[HSE06 on r²SCAN geometries] InGaZnO₄ (amorphous, low density, 5.53 g/cm³), O atom (neighbours Ga at 1.86 Å (which has 3 O), Zn at 2.04 Å (5 O), Zn at 2.05 Å (4 O), Zn at 2.06 Å (5 O); 2.8 Å from the defect) at an O vacancy (charge +1; the missing O was bonded to 2 In and 1 Ga; nearest metals Ga at 1.8 Å, In at 2.4 Å, In at 3.0 Å, Zn at 3.1 Å and In at 3.4 Å) (remark: not checked against measurements; a learned potential made the glass; it may ionize in a larger cell; this form is never the stable one in HSE06): isotropic ¹⁷O hyperfine coupling = -87.0 MHz, principal ¹⁷O hyperfine value (smallest in size) = -74.0 MHz, principal ¹⁷O hyperfine value (middle in size) = -74.0 MHz, principal ¹⁷O hyperfine value (largest in size) = -115 MHz
[r2SCAN meta-GGA] amorphous indium gallium zinc oxide with an atomic ratio of In:Ga:Zn = 1:3:6, O atom (neighbours Ga at 1.87 Å (which has 3 O), Zn at 1.99 Å (4 O), Zn at 2.07 Å (4 O), In at 2.50 Å (6 O); 1.61 Å from the defect) at an O vacancy (charge +1; the missing O was bonded to 2 Ga and 1 Zn; nearest metals Ga at 1.1 Å, Ga at 2.1 Å, Zn at 2.4 Å, Zn at 3.1 Å and Zn at 3.6 Å) (remark: not checked against measurements; a learned potential made the glass; this form is never the stable one in HSE06): isotropic ¹⁷O hyperfine coupling = -37.8 MHz, principal ¹⁷O hyperfine value (smallest in size) = -21.3 MHz, principal ¹⁷O hyperfine value (middle in size) = -21.7 MHz, principal ¹⁷O hyperfine value (largest in size) = -70.2 MHz
[LAK on r²SCAN geometries] amorphous Ga-Zn oxide (Ga:Zn = 1:1), O atom (neighbours Ga at 1.82 Å (which has 3 O), Zn at 1.88 Å (4 O), Zn at 1.93 Å (4 O); 3.35 Å from the defect) at an O vacancy (charge +1; the missing O was bonded to 2 Ga and 1 Zn; nearest metals Ga at 1.8 Å, Zn at 2.1 Å, Ga at 2.6 Å, Zn at 3.2 Å and Ga at 3.5 Å) (remark: not checked against measurements; a learned potential made the glass; this form is never the stable one in HSE06): isotropic ¹⁷O hyperfine coupling = -51.6 MHz, principal ¹⁷O hyperfine value (smallest in size) = -40.2 MHz, principal ¹⁷O hyperfine value (middle in size) = -40.3 MHz, principal ¹⁷O hyperfine value (largest in size) = -74.3 MHz